crystal, system, theory, remark, transition state energy ETS (referenced to the free gas and pristine glass) [eV], energy barrier relative to the most stable pre-reaction complex at the bond [eV]
SiO2 glass, "reaction Si-O + HCl → Si-Cl + H-O of one molecule with one Si-O bond, for one representative 1.61 Å Si–O bond, attacked Si coordinated by 4 O, leaving O by 2 Si, Si–O–Si angle 158°", r²SCAN on r²SCAN+rVV10 geometries, "barely checked against measurements; a learned potential made the glass; probably about 0.2 eV too low, to judge by coupled cluster on molecules", 1.77, 1.48